Simulation summary

an optimally tuned hybrid (PBE-based) run on Ba2O2F2 (C2/m, #12) finished: tuned short-range exact-exchange admixture = 33.7 %, Wannier spread Ω of the orbital used for tuning = 1.98 Å²
an optimally tuned hybrid (PBE-based) run on Ba6PtTi5O18 (P3m1) finished: tuned short-range exact-exchange admixture = 21.8 %, Wannier spread Ω of the orbital used for tuning = 1.52 Å²
an optimally tuned hybrid (PBE-based) run on thortveitite-type V2Cd2O7 finished: tuned short-range exact-exchange admixture = 20.3 %, Wannier spread Ω of the orbital used for tuning = 1.16 Å²
an optimally tuned hybrid (PBE-based) run on ordered Ta0.5Nb0.5O2 (I41/a, #88) finished: tuned short-range exact-exchange admixture = 14.7 %, Wannier spread Ω of the orbital used for tuning = 4.83 Å²
an optimally tuned hybrid (PBE-based) run on ordered AgGaSe0.5S1.5 (C2, #5) finished: tuned short-range exact-exchange admixture = 27.2 %, Wannier spread Ω of the orbital used for tuning = 2.16 Å²
an optimally tuned hybrid (PBE-based) run on BaS2 (I4/mcm, #140) finished: tuned short-range exact-exchange admixture = 31.6 %, Wannier spread Ω of the orbital used for tuning = 2.38 Å²
an optimally tuned hybrid (PBE-based) run on BiAgF4 (I41/amd, #141) finished: tuned short-range exact-exchange admixture = 47.9 %, Wannier spread Ω of the orbital used for tuning = 1.67 Å²
an optimally tuned hybrid (PBE-based) run on NbAgRb2S4 (Fddd, #70) finished: tuned short-range exact-exchange admixture = 26.8 %, Wannier spread Ω of the orbital used for tuning = 2.31 Å²